Calculated properties

β-VAgO₃ (space group Cm), oxygen self-interstitial | r²SCAN with HSE06 band edges | number of unpaired spins in charge state +1 1 | number of unpaired spins in charge state 0 0.00 | number of unpaired spins in charge state -2 0.00